DFT results

Within r²SCAN, cubic CaLaZnAl (F-43m) is found to have a C_abs/V of a small sphere in water (400–700 nm) of 18 μm²/μm³ and a C_abs/V of a small sphere in water (700–1350 nm) of 6.7 μm²/μm³. Within r²SCAN, tetragonal Pd4As (P-42_1c) is found to have a C_abs/V of a small sphere in water (400–700 nm) of 20 μm²/μm³ and a C_abs/V of a small sphere in water (700–1350 nm) of 4.5 μm²/μm³. La2Zn5Sn (Cmcm) was studied in r²SCAN, where its C_abs/V of a small sphere in water (400–700 nm) equals 14 μm²/μm³ and its C_abs/V of a small sphere in water (700–1350 nm) equals 5.1 μm²/μm³. tetragonal HfZrPt2Cu2In2 (P-4m2) was studied in r²SCAN, where its C_abs/V of a small sphere in water (400–700 nm) equals 13 μm²/μm³ and its C_abs/V of a small sphere in water (700–1350 nm) equals 3.4 μm²/μm³. Pt8Ga2As (P4/mmm) was studied in r²SCAN, where its C_abs/V of a small sphere in water (400–700 nm) equals 9.7 μm²/μm³ and its C_abs/V of a small sphere in water (700–1350 nm) equals 1.8 μm²/μm³. orthorhombic Nb3Ni (Cmmm) was studied in r²SCAN, where its C_abs/V of a small sphere in water (400–700 nm) equals 13 μm²/μm³ and its C_abs/V of a small sphere in water (700–1350 nm) equals 2.8 μm²/μm³. Within r²SCAN, rhombohedral LaGdO2 (R-3m) is found to have a C_abs/V of a small sphere in water (400–700 nm) of 52 μm²/μm³ and a C_abs/V of a small sphere in water (700–1350 nm) of 4.6 μm²/μm³. Within r²SCAN, monoclinic PtAu2Zn3 (C2/c) is found to have a C_abs/V of a small sphere in water (400–700 nm) of 20 μm²/μm³ and a C_abs/V of a small sphere in water (700–1350 nm) of 4.9 μm²/μm³.